NdCoNi2B4 (space group Pm, monoclinic) was studied in GGA-PBE, where its average distance from the Nd site to its 7 nearest neighbors equals 2.671 angstrom.